Computed values

GGA-PBEsol run on ordered Sc0.5In0.5N (space group R-3m, No. 166), -1% (10-10) biaxial strain finished: energy difference ΔE with respect to the unstrained lattice = 3.018 meV atom⁻¹, mean in-plane stress (negative in compression) = -4.145 GPa
GFN1-xTB (tight binding) run on Ti4NbN5 (space group C2/m, No. 12), +0.75% (100) biaxial strain finished: energy difference ΔE with respect to the unstrained lattice = 1.327 meV atom⁻¹, mean in-plane stress (negative in compression) = 3.127 GPa
GGA-PBEsol run on Sc2In2Al3N7 (space group Cm, No. 8), -2.25% (001) biaxial strain finished: energy difference ΔE with respect to the unstrained lattice = 15.80 meV atom⁻¹, mean in-plane stress (negative in compression) = -10.96 GPa
GGA-PBEsol run on Ga2AlAs2Sb (space group P3m1, No. 156), uniaxially strained by +1.5% along [11-20] finished: energy difference ΔE with respect to the unstrained lattice = 1.470 meV atom⁻¹, longitudinal stress in uniaxial tension (+) or compression (−) = 1.337 GPa
r2SCAN meta-GGA run on Ba4BiSb (space group I4mm, No. 107), -3% biaxial strain parallel to (001), zero out-of-plane strain finished: energy difference ΔE with respect to the unstrained lattice = 14.93 meV atom⁻¹, mean in-plane stress (negative in compression) = -1.763 GPa
PET-MAD-S 1.6 (machine-learned potential) run on ordered Hf0.25Zr0.75O2 (space group Amm2, No. 38), uniaxially strained by -3% along [001] finished: energy difference ΔE with respect to the unstrained lattice = 9.838 meV atom⁻¹, longitudinal stress in uniaxial tension (+) or compression (−) = -9.794 GPa
bond-order (force field) run on Cd2ZnTe3 (space group Cmc2_1, No. 36), +1% (010) biaxial strain finished: energy difference ΔE with respect to the unstrained lattice = 1.462 meV atom⁻¹, mean in-plane stress (negative in compression) = 0.741 GPa
SevenNet-0 (machine-learned potential) run on Hf5Al2C3 (space group R-3m, No. 166), -3.6% biaxial strain parallel to (0001), zero out-of-plane strain finished: energy difference ΔE with respect to the unstrained lattice = 45.01 meV atom⁻¹, mean in-plane stress (negative in compression) = -13.43 GPa
GGA-PBEsol run on W6MoN7 (space group P-6m2), +3% biaxial strain in the (11-20) plane, other dimensions held (remark: doubtful) finished: energy difference ΔE with respect to the unstrained lattice = 50.23 meV atom⁻¹
PET-OMat-S (machine-learned potential) run on MnFeNi6 (space group P4/mmm, No. 123), uniaxially strained by +1.6% along [001] finished: energy difference ΔE with respect to the unstrained lattice = 1.283 meV atom⁻¹, longitudinal stress in uniaxial tension (+) or compression (−) = 2.391 GPa
GGA-PBEsol run on ZnHfF6 (space group Fm-3m, No. 225), -2.4% (110) biaxial strain finished: energy difference ΔE with respect to the unstrained lattice = 8.017 meV atom⁻¹, mean in-plane stress (negative in compression) = -3.451 GPa
PBE+D4 run on CaMg2As2 (space group P-3m1, No. 164), +0.8% (0001) biaxial strain finished: energy difference ΔE with respect to the unstrained lattice = -0.388 meV atom⁻¹, mean in-plane stress (negative in compression) = 1.162 GPa